DFT results

SnZr3S4Se4 in P3m1 / GFN1-xTB (tight binding) (remark: doubtful: it relaxed to a cell whose proportions differ from the given one's by over 8%) / VRH shear modulus G: 15.19 GPa / Young's modulus (Voigt–Reuss–Hill average): 41.00 GPa / elastic stiffness coefficient c11: 96.54 GPa / elastic stiffness coefficient c12: 32.56 GPa / elastic stiffness coefficient c13: 27.07 GPa
Ca4HgPb2 in R-3m, #166 / PET-MAD-S 1.6 (machine-learned potential) / VRH shear modulus G: 23.00 GPa / Young's modulus (Voigt–Reuss–Hill average): 55.47 GPa / elastic stiffness coefficient c11: 62.35 GPa / elastic stiffness coefficient c12: 16.31 GPa / elastic stiffness coefficient c13: 15.62 GPa / elastic stiffness coefficient c33: 63.04 GPa
Cd2HgBeTe4 in Cm, #8 / PET-OMat-S (machine-learned potential) / VRH shear modulus G: 15.95 GPa / Young's modulus (Voigt–Reuss–Hill average): 41.99 GPa / νH: 0.316 / polycrystalline P-wave velocity: 3.141 km s⁻¹ / vt (polycrystal): 1.628 km s⁻¹ / Debye temperature (elastic): 169.9 K
Pd3In in Pm-3m, #221 / PET-MAD-S 1.6 (machine-learned potential) / VRH shear modulus G: 47.12 GPa / Young's modulus (Voigt–Reuss–Hill average): 126.8 GPa / elastic stiffness coefficient c11: 176.3 GPa / elastic stiffness coefficient c12: 117.0 GPa / elastic stiffness coefficient c44: 64.33 GPa / νH: 0.345
In6P3AsSb2 in P3m1, #156 / DFT-r2SCAN / VRH shear modulus G: 27.09 GPa / Young's modulus (Voigt–Reuss–Hill average): 69.94 GPa / elastic stiffness coefficient c11: 95.68 GPa / elastic stiffness coefficient c12: 38.11 GPa / elastic stiffness coefficient c13: 31.15 GPa / elastic stiffness coefficient c33: 109.2 GPa
TiS2 in P6_3mc, #186 / r2SCAN+rVV10 / VRH shear modulus G: 25.73 GPa / Young's modulus (Voigt–Reuss–Hill average): 64.19 GPa / elastic stiffness coefficient c11: 156.7 GPa / elastic stiffness coefficient c12: 32.12 GPa / elastic stiffness coefficient c13: 10.29 GPa
Nb4Co3Ni3Ti2 in Pm / PET-OMat-S (machine-learned potential) / VRH shear modulus G: 74.54 GPa / Young's modulus (Voigt–Reuss–Hill average): 196.1 GPa / νH: 0.315 / polycrystalline P-wave velocity: 5.809 km s⁻¹ / vt (polycrystal): 3.018 km s⁻¹ / Debye temperature (elastic): 418.5 K
FeCoAl in I4mm, #107 / DFT-r2SCAN (remark: doubtful) / VRH shear modulus G: 90.24 GPa / Young's modulus (Voigt–Reuss–Hill average): 225.4 GPa / elastic stiffness coefficient c11: 224.4 GPa / elastic stiffness coefficient c12: 102.5 GPa / elastic stiffness coefficient c13: 119.8 GPa / elastic stiffness coefficient c33: 215.1 GPa
KCuF6 in R-3, #148 / DFT-PBEsol / VRH shear modulus G: 5.06 GPa / Young's modulus (Voigt–Reuss–Hill average): 13.70 GPa / elastic stiffness coefficient c11: 23.47 GPa / elastic stiffness coefficient c12: 9.91 GPa / elastic stiffness coefficient c13: 9.17 GPa / elastic stiffness coefficient c33: 41.12 GPa
NaScTi2O6 in R3, #146 / DFT-PBEsol / VRH shear modulus G: 68.71 GPa / Young's modulus (Voigt–Reuss–Hill average): 179.0 GPa / elastic stiffness coefficient c11: 296.9 GPa / elastic stiffness coefficient c12: 132.2 GPa / elastic stiffness coefficient c13: 81.31 GPa
InGa3Sb3As in R3m / PET-OMAD-S (machine-learned potential) / VRH shear modulus G: 25.91 GPa / Young's modulus (Voigt–Reuss–Hill average): 66.13 GPa / elastic stiffness coefficient c11: 89.59 GPa / elastic stiffness coefficient c12: 31.74 GPa / elastic stiffness coefficient c13: 26.25 GPa / elastic stiffness coefficient c33: 95.62 GPa
PdNiAu6 in I4/mmm, #139 / EAM (force field) / VRH shear modulus G: 33.76 GPa / Young's modulus (Voigt–Reuss–Hill average): 94.95 GPa / elastic stiffness coefficient c11: 195.2 GPa / elastic stiffness coefficient c12: 156.4 GPa / elastic stiffness coefficient c13: 156.4 GPa / elastic stiffness coefficient c33: 188.6 GPa
LiVPO in Pmma, #51 / PET-OMat-S (machine-learned potential) (remark: doubtful: it relaxed to a cell whose proportions differ from the given one's by over 8%) / VRH shear modulus G: 23.77 GPa / Young's modulus (Voigt–Reuss–Hill average): 63.59 GPa / largest normal-mode wavenumber at the simulation cell's Brillouin-zone center: 595.7 cm^-1 / νH: 0.337 / polycrystalline P-wave velocity: 5.627 km s⁻¹ / vt (polycrystal): 2.788 km s⁻¹
Al7AsSb6 in I-4m2, #119 / DFT-PBEsol / VRH shear modulus G: 30.01 GPa / Young's modulus (Voigt–Reuss–Hill average): 76.36 GPa / elastic stiffness coefficient c11: 101.7 GPa / elastic stiffness coefficient c12: 24.37 GPa / elastic stiffness coefficient c13: 42.00 GPa
BaRhO6I in P312, #149 / DFT-r2SCAN / VRH shear modulus G: 39.59 GPa / Young's modulus (Voigt–Reuss–Hill average): 105.1 GPa / elastic stiffness coefficient c11: 196.1 GPa / elastic stiffness coefficient c12: 108.4 GPa / elastic stiffness coefficient c13: 57.71 GPa / elastic stiffness coefficient c33: 121.8 GPa
Ag4InBi in F-43m, #216 / SevenNet-l3i5 (machine-learned potential) / VRH shear modulus G: 11.05 GPa / Young's modulus (Voigt–Reuss–Hill average): 31.29 GPa / elastic stiffness coefficient c11: 70.43 GPa / elastic stiffness coefficient c12: 57.19 GPa / elastic stiffness coefficient c44: 15.58 GPa / νH: 0.415
BaSrMnZn2As2O2 in I4mm, #107 / MACE-MPA-0 (machine-learned potential) / VRH shear modulus G: 35.19 GPa / Young's modulus (Voigt–Reuss–Hill average): 89.71 GPa / elastic stiffness coefficient c11: 116.5 GPa / elastic stiffness coefficient c12: 51.23 GPa / elastic stiffness coefficient c13: 37.67 GPa / elastic stiffness coefficient c33: 112.0 GPa
PbHgTe2 in C2/m, #12 / MACE-MPA-0 (machine-learned potential) / VRH shear modulus G: 8.36 GPa / Young's modulus (Voigt–Reuss–Hill average): 23.29 GPa / νH: 0.393 / polycrystalline P-wave velocity: 2.365 km s⁻¹ / vt (polycrystal): 0.992 km s⁻¹ / Debye temperature (elastic): 104.8 K
LaGaH4F2 in I4/mmm / SevenNet-0 (machine-learned potential) / VRH shear modulus G: 13.71 GPa / Young's modulus (Voigt–Reuss–Hill average): 34.34 GPa / elastic stiffness coefficient c11: 33.76 GPa / elastic stiffness coefficient c12: 22.33 GPa / elastic stiffness coefficient c13: -5.92 GPa / elastic stiffness coefficient c33: 134.8 GPa
V3WC4 in P4/mmm, #123 / MACE-MPA-0 (machine-learned potential) / VRH shear modulus G: 166.6 GPa / Young's modulus (Voigt–Reuss–Hill average): 430.1 GPa / elastic stiffness coefficient c11: 574.3 GPa / elastic stiffness coefficient c12: 299.6 GPa / elastic stiffness coefficient c13: 169.6 GPa / elastic stiffness coefficient c33: 662.8 GPa
ordered Cd0.5Zn0.5S0.25Te0.75 in R3m, #160, on the lattice of Mg2Zn2STe3 / DFT-PBEsol / VRH shear modulus G: 16.95 GPa / Young's modulus (Voigt–Reuss–Hill average): 45.84 GPa / elastic stiffness coefficient c11: 73.70 GPa / elastic stiffness coefficient c12: 38.36 GPa / elastic stiffness coefficient c13: 37.40 GPa / elastic stiffness coefficient c33: 95.02 GPa
Ga6NP4As in P3m1 / MACE-MPA-0 (machine-learned potential) / VRH shear modulus G: 34.92 GPa / Young's modulus (Voigt–Reuss–Hill average): 90.99 GPa / elastic stiffness coefficient c11: 117.6 GPa / elastic stiffness coefficient c12: 59.65 GPa / elastic stiffness coefficient c13: 43.77 GPa / elastic stiffness coefficient c33: 165.4 GPa
PtPdZnGa in P4mm, on the lattice of PtPdAgGa / PET-OMAD-S (machine-learned potential) / VRH shear modulus G: 35.75 GPa / Young's modulus (Voigt–Reuss–Hill average): 97.71 GPa / elastic stiffness coefficient c11: 176.1 GPa / elastic stiffness coefficient c12: 89.36 GPa / elastic stiffness coefficient c13: 106.1 GPa / elastic stiffness coefficient c33: 145.7 GPa
Rb2UF6 in P-62m, #189 / SevenNet-0 (machine-learned potential) / VRH shear modulus G: 17.15 GPa / Young's modulus (Voigt–Reuss–Hill average): 45.38 GPa / elastic stiffness coefficient c11: 70.35 GPa / elastic stiffness coefficient c12: 36.91 GPa / elastic stiffness coefficient c13: 20.57 GPa / elastic stiffness coefficient c33: 88.43 GPa
WMoRuCo5 in C2 / PET-OMat-S (machine-learned potential) / VRH shear modulus G: 127.6 GPa / Young's modulus (Voigt–Reuss–Hill average): 326.2 GPa / largest normal-mode wavenumber at the simulation cell's Brillouin-zone center: 291.2 cm^-1 / energy difference ΔE with respect to the Amm2 ordered configuration: -0.020 meV/atom / νH: 0.278 / polycrystalline P-wave velocity: 5.967 km s⁻¹
HgSnSe in P3m1 / DFT-r2SCAN / VRH shear modulus G: 8.25 GPa / Young's modulus (Voigt–Reuss–Hill average): 22.16 GPa / elastic stiffness coefficient c11: 52.43 GPa / elastic stiffness coefficient c12: 26.23 GPa / elastic stiffness coefficient c13: 17.26 GPa
Pb3Mg3SSe5 in P3m1, #156 / PET-OMat-S (machine-learned potential) / VRH shear modulus G: 29.17 GPa / Young's modulus (Voigt–Reuss–Hill average): 74.04 GPa / elastic stiffness coefficient c11: 84.51 GPa / elastic stiffness coefficient c12: 33.71 GPa / elastic stiffness coefficient c13: 37.70 GPa / elastic stiffness coefficient c33: 94.59 GPa
Hf2SnGeO8 in Cmmm / MACE-MPA-0 (machine-learned potential) / VRH shear modulus G: 97.91 GPa / Young's modulus (Voigt–Reuss–Hill average): 250.3 GPa / νH: 0.278 / polycrystalline P-wave velocity: 6.371 km s⁻¹ / vt (polycrystal): 3.532 km s⁻¹ / Debye temperature (elastic): 512.7 K
ordered Al0.5Ga1.5Te3 in R-3, #148 / MACE-MPA-0 (machine-learned potential) / VRH shear modulus G: 14.20 GPa / Young's modulus (Voigt–Reuss–Hill average): 37.34 GPa / elastic stiffness coefficient c11: 57.23 GPa / elastic stiffness coefficient c12: 27.77 GPa / elastic stiffness coefficient c13: 21.00 GPa / elastic stiffness coefficient c33: 49.86 GPa
ordered Ge0.5Sn0.5Pb2C2 in I-4, #82 / DFT-PBEsol / VRH shear modulus G: 50.92 GPa / Young's modulus (Voigt–Reuss–Hill average): 127.2 GPa / elastic stiffness coefficient c11: 140.9 GPa / elastic stiffness coefficient c12: 50.15 GPa / elastic stiffness coefficient c13: 61.23 GPa / elastic stiffness coefficient c33: 131.4 GPa
Mn3Ir in I4/mmm, #139 / PET-OMat-S (machine-learned potential) / VRH shear modulus G: 102.6 GPa / Young's modulus (Voigt–Reuss–Hill average): 247.9 GPa / elastic stiffness coefficient c11: 219.1 GPa / elastic stiffness coefficient c12: 111.2 GPa / elastic stiffness coefficient c13: 104.8 GPa / elastic stiffness coefficient c33: 197.5 GPa
Ca4RhSn3 in Pmm2, #25 / SevenNet-l3i5 (machine-learned potential) / VRH shear modulus G: 14.71 GPa / Young's modulus (Voigt–Reuss–Hill average): 38.96 GPa / νH: 0.324 / polycrystalline P-wave velocity: 3.570 km s⁻¹ / vt (polycrystal): 1.821 km s⁻¹ / Debye temperature (elastic): 197.8 K